Simulation summary

crystal & case & method & remark & initial-state O 1s binding-energy shift (relative to its element's mean in the defect-free film) [eV] & initial-state O 1s binding-energy shift (relative to the same atom without the defect) [eV] \\
\hline
amorphous InGaZnO4 (cooled at 3 K/ps) & O atom (bonded to 1 In, 1 Ga and 1 Zn; 2.41 Å from the defect) at an O vacancy holding two H (charge 0; as two H on metals; the missing O was bonded to 1 In, 1 Ga and 2 Zn; nearest metals Ga at 1.9 Å, Zn at 2.2 Å, In at 2.4 Å, Zn at 2.5 Å and Ga at 3.5 Å) & r2SCAN & not checked against measurements; a learned potential made the glass; with the core hole its sign may differ & 0.36 & 0.06 \\